DFT results

SrCa2WN4 [Pmn21], neutral vacant W site, relative to the pure elements, supercell of 32 atoms | r2SCAN-L (remark: doubtful: it includes the strain energy of another functional's geometry) | formation enthalpy: 8.34 eV
CuGa3AsPTe2 [I212121] | HSE06 hybrid DFT | mean P–neighbor distance (4 nearest neighbors): 2.407 Å